{"formula": "tetragonal Sc2Pd2Sn", "sg": "P4/mbm", "case": "(100) surface plane, 7.5 Å film", "xc": "MS1", "density of states N(E) averaged over approximately E_F ± 0.2 eV [states/eV per atom]": 0.515}
{"formula": "Sc5Si2Te2", "case": "(001) film, about 11 Å thick (on the ordered crystal's own axes), with Ga for the outermost Sc", "xc": "r²SCAN", "density of states N(E) averaged over approximately E_F ± 0.2 eV [states/eV per atom]": 0.695}
{"formula": "orthorhombic Ti3Sn", "case": "(110) surface plane, 15.0 Å film", "xc": "r2SCAN+D3(BJ)+SOC", "density of states N(E) averaged over approximately E_F ± 0.2 eV [states/eV per atom]": 1.094}
{"formula": "tetragonal CuAl8", "sg": "I4/mmm", "case": "(100) surface plane, 8.4 Å film", "xc": "HISS", "density of states N(E) averaged over approximately E_F ± 0.2 eV [states/eV per atom]": 0.244}
{"formula": "cubic YAuCuIn", "sg": "F-43m", "case": "(110) surface plane, 7.1 Å film", "xc": "r²SCAN", "density of states N(E) averaged over approximately E_F ± 0.2 eV [states/eV per atom]": 0.536}
{"formula": "tetragonal Pd6ZnSi", "sg": "I4/mmm", "case": "(100) surface plane, 8.1 Å film", "xc": "HSE03", "density of states N(E) averaged over approximately E_F ± 0.2 eV [states/eV per atom]": 0.420}
{"formula": "cubic RhCoAl2", "sg": "Fm-3m", "case": "(110) surface plane, 12.3 Å film", "xc": "GGA-PBEsol", "density of states N(E) averaged over approximately E_F ± 0.2 eV [states/eV per atom]": 0.452}
{"formula": "trigonal Ba6Pt2Au", "sg": "P-31m", "case": "(10-10) surface plane, 6.8 Å film", "xc": "WC", "density of states N(E) averaged over approximately E_F ± 0.2 eV [states/eV per atom]": 0.513}
{"formula": "MgFe6Ge4", "case": "(0001) film, about 13 Å thick (on the ordered crystal's own axes)", "xc": "HSE", "density of states N(E) averaged over approximately E_F ± 0.2 eV [states/eV per atom]": 0.305, "spin polarization ratio near the Fermi energy [%]": -18.21, "largest local spin magnetic moment μ_spin [μB]": 3.039}
{"formula": "tetragonal HfZrMoZn", "sg": "P4mm", "case": "(110) surface plane, 7.1 Å film", "xc": "r2SCAN+SOC", "remark": "doubtful", "density of states N(E) averaged over approximately E_F ± 0.2 eV [states/eV per atom]": 1.021}
{"formula": "tetragonal CaY2As2", "sg": "P4/mbm", "xc": "WC", "density of states N(E) averaged over approximately E_F ± 0.2 eV [states/eV per atom]": 0.307}
{"formula": "WRh3Al2", "sg": "P4/mmm", "case": "(101) surface, 11.0 Å film", "xc": "r²SCAN", "density of states N(E) averaged over approximately E_F ± 0.2 eV [states/eV per atom]": 0.435}
{"formula": "AgCuZn2", "sg": "I-4m2", "case": "(100) surface, 3.7 Å film", "xc": "r²SCAN", "remark": "doubtful", "density of states N(E) averaged over approximately E_F ± 0.2 eV [states/eV per atom]": 0.439}
{"formula": "tetragonal Sc2TiMnSi2", "sg": "P-4m2", "xc": "LDA", "density of states N(E) averaged over approximately E_F ± 0.2 eV [states/eV per atom]": 1.001, "spin polarization ratio near the Fermi energy [%]": -11.92, "largest local spin magnetic moment μ_spin [μB]": 0.755}
{"formula": "tetragonal ordered Ca3Ga0.5Al0.5", "sg": "I4/mmm", "case": "(100) surface plane, 13.1 Å film", "xc": "GGA-PBEsol", "remark": "doubtful", "density of states N(E) averaged over approximately E_F ± 0.2 eV [states/eV per atom]": 0.901}
{"formula": "orthorhombic Ba2AuSe", "sg": "Pmmn", "case": "(100) surface plane, 9.1 Å film", "xc": "GGA-PBEsol", "density of states N(E) averaged over approximately E_F ± 0.2 eV [states/eV per atom]": 0.596}
{"formula": "tetragonal Zr5Zn4Ga", "sg": "P4/mmm", "case": "(110) surface plane, 6.5 Å film", "xc": "GGA-PBEsol", "density of states N(E) averaged over approximately E_F ± 0.2 eV [states/eV per atom]": 1.035}
{"formula": "MoPt3Cu2", "sg": "P4/mmm", "xc": "vdW-DF", "density of states N(E) averaged over approximately E_F ± 0.2 eV [states/eV per atom]": 0.616}
{"formula": "trigonal La6Co2Pd", "sg": "P-31m", "case": "(11-20) surface plane, 3.5 Å film", "xc": "GGA-PBEsol", "remark": "doubtful", "density of states N(E) averaged over approximately E_F ± 0.2 eV [states/eV per atom]": 1.151}
{"formula": "Ta4CoP", "sg": "P4/mcc", "case": "(101) surface, 7.7 Å film", "xc": "r²SCAN", "density of states N(E) averaged over approximately E_F ± 0.2 eV [states/eV per atom]": 0.839}
{"formula": "rhombohedral AuSb", "sg": "R-3m", "case": "(11-20) surface plane, 8.2 Å film", "xc": "rev-vdW-DF2", "density of states N(E) averaged over approximately E_F ± 0.2 eV [states/eV per atom]": 0.352}
{"formula": "monoclinic Ti2Nb2C3", "sg": "C2/m", "case": "(001) surface plane, 15.8 Å film", "xc": "HSE", "density of states N(E) averaged over approximately E_F ± 0.2 eV [states/eV per atom]": 0.405}
{"formula": "tetragonal Mn4FePtNi4", "sg": "P4/m", "case": "(110) surface plane, 14.1 Å film", "xc": "HSE", "density of states N(E) averaged over approximately E_F ± 0.2 eV [states/eV per atom]": 0.241, "spin polarization ratio near the Fermi energy [%]": -4.48, "largest local spin magnetic moment μ_spin [μB]": 4.268}
{"formula": "orthorhombic Zr2Al3", "sg": "Fdd2", "case": "(100) surface plane, 9.6 Å film", "xc": "N12", "density of states N(E) averaged over approximately E_F ± 0.2 eV [states/eV per atom]": 0.739}
{"formula": "orthorhombic Zr5In", "sg": "Cmmm", "xc": "HSE12s", "density of states N(E) averaged over approximately E_F ± 0.2 eV [states/eV per atom]": 1.002}
{"formula": "tetragonal TaV2Mn3", "sg": "P4/mmm", "case": "(101) surface plane, 8.3 Å film", "xc": "r²SCAN", "density of states N(E) averaged over approximately E_F ± 0.2 eV [states/eV per atom]": 0.788}
{"formula": "PdZrSb2", "case": "(100) film, about 8 Å thick (on the ordered crystal's own axes)", "xc": "LDA", "density of states N(E) averaged over approximately E_F ± 0.2 eV [states/eV per atom]": 0.676}
{"formula": "Cu3Au-type Pt3In", "case": "(311) surface plane, 4.8 Å film", "xc": "SG4", "density of states N(E) averaged over approximately E_F ± 0.2 eV [states/eV per atom]": 1.055}
{"formula": "tetragonal VPd", "sg": "P4/nmm", "xc": "PBEsol+SOC", "density of states N(E) averaged over approximately E_F ± 0.2 eV [states/eV per atom]": 1.026}
{"formula": "tetragonal Y2RuF2", "sg": "I4/mmm", "case": "(101) surface plane, 13.5 Å film", "xc": "r²SCAN", "remark": "doubtful", "density of states N(E) averaged over approximately E_F ± 0.2 eV [states/eV per atom]": 0.376}
{"formula": "tetragonal Sc4Ru3Si", "sg": "P4/mmm", "xc": "SG4", "density of states N(E) averaged over approximately E_F ± 0.2 eV [states/eV per atom]": 0.534}
{"formula": "tetragonal BaAu2BiSb", "sg": "P4/nmm", "case": "(100) surface plane, 9.9 Å film", "xc": "WC", "density of states N(E) averaged over approximately E_F ± 0.2 eV [states/eV per atom]": 0.387}